First-principles data

Task: estimate the PBEsol ΔSCF on r2SCAN+rVV10 geometries result for a Cl atom (bonded to 3 Ru of the surface; one of 4 alike) of reacted SnCl4 (split into Sn (on Ru) and 4 × Cl (on Ru)) on bare Ru(0001) (coverage 0.99 per nm²) (remark: its lab check passed, but had no case like this; other products may be lower).
Answer: Cl 2p3/2 core-level binding energy (CLBE, Fermi-level reference, aligned to one measured peak) 198.94 eV

Task: estimate the PBEsol ΔSCF on r2SCAN+rVV10 geometries result for a Cl atom (bonded to B; one of 3 alike) of intact adsorbed BCl3 on α-quartz SiO2(0001) with 9.7 geminal silanols per nm² (coverage 0.70 per nm²) (remark: its lab check passed, but had no case like this).
Answer: Cl 2p3/2 BE (vs. E_vac of the adsorbate-free surface, one-point calibration to experiment) 204.85 eV